Calculations on the (010) face of orthorhombic CoNiAs (Pnma) (t_film = 3.5 Å) with r2SCAN meta-GGA yield a density of states within about 0.2 eV of the Fermi energy of 0.790 states/eV per atom, a near-EF spin polarization of -17.54 % and a largest local magnetic moment (spin contribution) of 1.780 μ_B.

With DFT-LDA, we obtain for a (110) film of CrAl (about 11 Å thick, with Ga for the outermost Al) (remark: doubtful) a density of states within about 0.2 eV of the Fermi energy of 0.778 states/eV per atom, a near-EF spin polarization of 1.39 % and a largest local magnetic moment (spin contribution) of 2.441 μ_B.

With DFT (PBEsol), we obtain for the (001) face of monoclinic Mg2Pd4Sn3 (C2/m) (t_film = 9.1 Å) a density of states within about 0.2 eV of the Fermi energy of 0.664 states/eV per atom.

With r2SCAN+D3(BJ)-ATM, we obtain for the (100) face of tetragonal Zr6PtPd (I4/mmm) (t_film = 4.7 Å) (remark: doubtful) a density of states within about 0.2 eV of the Fermi energy of 0.919 states/eV per atom.